Computed values

Within PBEsol+D3, In substituting for Mg in MgZn2S2Se (Cm) (1 in 6) (remark: doubtful: the moment doesn't fit the electron count, so bands are partly filled on this k-mesh) is found to have a total spin moment ms of the cell of 0.889 Bohr magnetons and a highest spin magnetic moment among all atomic sites of 0.278 Bohr magnetons.
Within r²SCAN, a Sb dopant on a S site (site 1 of 4) in Hg3Zn3S4Se2 (Pmm2, no. 25) (1 out of 8) (remark: doubtful: the moment doesn't fit the electron count, so bands are partly filled on this k-mesh) is found to have a total spin moment ms of the cell of 0.501 Bohr magnetons and a highest spin magnetic moment among all atomic sites of 0.117 Bohr magnetons.
A W dopant on a Nb site in NbV2Al (Fm-3m, no. 225) (1 out of 8) was studied in SCAN+rVV10, where its total spin moment ms of the cell equals 0.960 Bohr magnetons and its highest spin magnetic moment among all atomic sites equals 2.042 Bohr magnetons.
Within WC, a Co dopant on a Ge site (6-fold site) in titanite-type CaGe2O5 (C2/c, no. 15) (1 out of 8) is found to have a total spin moment ms of the cell of 1 Bohr magnetons and a highest spin magnetic moment among all atomic sites of 0.600 Bohr magnetons.
Within r²SCAN, a N dopant on an O site (5-fold site) in STO (Imma, no. 74) (16.7% N substitution) is found to have a total spin moment ms of the cell of 1 Bohr magnetons and a highest spin magnetic moment among all atomic sites of 0.678 Bohr magnetons.
Within MVS, a Pd dopant on a Ca site in brownmillerite dicalcium aluminate (25% Pd substitution) is found to have a total spin moment ms of the cell of 1.999 Bohr magnetons and a highest spin magnetic moment among all atomic sites of 1.443 Bohr magnetons.
An Ir dopant on a Nb site in potassium niobate (Pm, no. 6) (1 out of 6) was studied in GGA-PBEsol, where its total spin moment ms of the cell equals 2 Bohr magnetons and its highest spin magnetic moment among all atomic sites equals 0.824 Bohr magnetons.
Bi substituting for S (site 2 of 2) in SiS2 (P21/c) (1 in 24) was studied in LDA, where its total spin moment ms of the cell equals 1 Bohr magnetons and its highest spin magnetic moment among all atomic sites equals 0.633 Bohr magnetons.
A Sb dopant on a Te site in YSiTe3 (P-31m, no. 162) (1 out of 18) was studied in LDA, where its total spin moment ms of the cell equals 1 Bohr magnetons and its highest spin magnetic moment among all atomic sites equals 0.521 Bohr magnetons.
A neutral Zn vacancy in Zn2Ga3AlO8 (R-3m) (28-atom cell) was studied in GGA-PBEsol, where its total spin moment ms of the cell equals 2 Bohr magnetons and its highest spin magnetic moment among all atomic sites equals 0.423 Bohr magnetons.
An Ir dopant on a Pd site in Cs2PdSb2 (C2/c, no. 15) (1 out of 6) was studied in TM, where its total spin moment ms of the cell equals 1 Bohr magnetons and its highest spin magnetic moment among all atomic sites equals 0.550 Bohr magnetons.
Au substituting for Pt (site 1 of 4) in Sc2Pt9Ni (P4/mmm) (1 in 18) was studied in GGA-PBEsol (remark: doubtful), where its total spin moment ms of the cell equals 1.147 Bohr magnetons and its highest spin magnetic moment among all atomic sites equals 0.333 Bohr magnetons.
Within HLE16, neutral Cu on the Se site (site 2 of 2) in YScCu2O2Se2 (P4mm, no. 99) (supercell of 32 atoms) is found to have a total spin moment ms of the cell of 0.998 Bohr magnetons and a highest spin magnetic moment among all atomic sites of 0.180 Bohr magnetons.
Within GGA-PBEsol, a Sn dopant on a Bi site in bismuth ferrite (R-3, no. 148) (1 out of 8) is found to have a total spin moment ms of the cell of 1 Bohr magnetons and a highest spin magnetic moment among all atomic sites of 3.655 Bohr magnetons.
Within r²SCAN+rVV10, an Ag dopant on a Sn site in Ruddlesden-Popper barium orthostannate (1 out of 5) is found to have a total spin moment ms of the cell of 1 Bohr magnetons and a highest spin magnetic moment among all atomic sites of 0.338 Bohr magnetons.
A Br dopant on a S site (next to 2 Ba, 3 K and 1 Th) in K2BaThS4 (P2/m, no. 10) (1 out of 16) was studied in r²SCAN (remark: doubtful: the moment doesn't fit the electron count, so bands are partly filled on this k-mesh), where its total spin moment ms of the cell equals 0.667 Bohr magnetons and its highest spin magnetic moment among all atomic sites equals 0.057 Bohr magnetons.
A Mo dopant on a Cu site in delafossite LaCuO2 (1 out of 8) was studied in r²SCAN+rVV10, where its total spin moment ms of the cell equals 5 Bohr magnetons.
Within GGA-PBEsol, a Ni dopant on a Zn site (site 1 of 2) in MgCd3Zn2O6 (Cm, no. 8) (1 out of 4) (remark: doubtful: the moment doesn't fit the electron count, so bands are partly filled on this k-mesh) is found to have a total spin moment ms of the cell of 2.125 Bohr magnetons and a highest spin magnetic moment among all atomic sites of 1.536 Bohr magnetons.
A neutral Na monovacancy (site 2 of 2) in Na2ScAgCl6 (R3, no. 146) (supercell of 30 atoms) was studied in r²SCAN+D3(BJ)-ATM, where its total spin moment ms of the cell equals 1 Bohr magnetons and its highest spin magnetic moment among all atomic sites equals 0.253 Bohr magnetons.
Li substituting for Si in alpha-quartz SiO2 (P3221) (4.17% Li) was studied in GGA-PBEsol, where its total spin moment ms of the cell equals 3 Bohr magnetons and its highest spin magnetic moment among all atomic sites equals 0.510 Bohr magnetons.
An In dopant on a Zn site (site 2 of 2) in MgCdZnSe3 (P3m1, no. 156) (1 out of 6) was studied in MS0 (remark: doubtful: the moment doesn't fit the electron count, so bands are partly filled on this k-mesh), where its total spin moment ms of the cell equals 0.778 Bohr magnetons and its highest spin magnetic moment among all atomic sites equals 0.211 Bohr magnetons.
Within r²SCAN, P substituting for Si in Li4Mg2SiGe (Cmm2) (1 in 4) (remark: doubtful: the moment doesn't fit the electron count, so bands are partly filled on this k-mesh) is found to have a total spin moment ms of the cell of 0.778 Bohr magnetons and a highest spin magnetic moment among all atomic sites of 0.031 Bohr magnetons.
Within r²SCAN, a S dopant on an As site (next to 3 Al and 1 In) in In2Al2P3As (R3m, no. 160) (1 out of 6) (remark: doubtful) is found to have a total spin moment ms of the cell of 0.499 Bohr magnetons and a highest spin magnetic moment among all atomic sites of 0.046 Bohr magnetons.
A Ru dopant on a Ge site (6-fold site) in germanium nitride (I41/amd, no. 141) (1 out of 12) was studied in r²SCAN+rVV10, where its total spin moment ms of the cell equals 2 Bohr magnetons and its highest spin magnetic moment among all atomic sites equals 1.276 Bohr magnetons.
Ni substituting for Cu (site 1 of 2) in BeCu2SnSe4 (I-4) (1 in 8) was studied in TASK, where its total spin moment ms of the cell equals 1 Bohr magnetons and its highest spin magnetic moment among all atomic sites equals 0.905 Bohr magnetons.
Within OFR2, a Si dopant on an Al site (site 5 of 6) in InGaAl6N8 (P3m1, no. 156) (16.7% Si substitution) (remark: doubtful) is found to have a total spin moment ms of the cell of 0.358 Bohr magnetons and a highest spin magnetic moment among all atomic sites of 0.096 Bohr magnetons.
A neutral Cd monovacancy (site 2 of 2) in Mg2Cd2Zn3O7 (R3m, no. 160) (supercell of 42 atoms) was studied in GGA-PBEsol (remark: doubtful: the moment doesn't fit the electron count, so bands are partly filled on this k-mesh), where its total spin moment ms of the cell equals 1.76 Bohr magnetons and its highest spin magnetic moment among all atomic sites equals 0.383 Bohr magnetons.
A neutral O self-interstitial in Ba3Ti2MnO9 (P-3m1, no. 164) (supercell of 45 atoms) was studied in GGA-PBEsol, where its total spin moment ms of the cell equals 9 Bohr magnetons and its highest spin magnetic moment among all atomic sites equals 2.426 Bohr magnetons.
Within r²SCAN+D3(BJ), a Si dopant on an As site in FrRb2Ag3As2 (R-3m, no. 166) (1 out of 8) is found to have a total spin moment ms of the cell of 1 Bohr magnetons and a highest spin magnetic moment among all atomic sites of 0.191 Bohr magnetons.
A neutral C monovacancy in AgNCO (P21/m, no. 11) (supercell of 32 atoms) was studied in rVV10 (remark: doubtful: it relaxed to a cell whose proportions differ from the given one's by over 8%), where its total spin moment ms of the cell equals 2 Bohr magnetons and its highest spin magnetic moment among all atomic sites equals 0.451 Bohr magnetons.
A neutral Ge monovacancy in Li4Sr3Ge2N6 (C2/m, no. 12) (supercell of 45 atoms) was studied in DSH, where its total spin moment ms of the cell equals 4 Bohr magnetons.
A neutral Li interstitial in MnAt2 (C2/m) (36-atom cell) was studied in rVV10 (remark: doubtful), where its total spin moment ms of the cell equals 0.000 Bohr magnetons and its highest spin magnetic moment among all atomic sites equals 4.447 Bohr magnetons.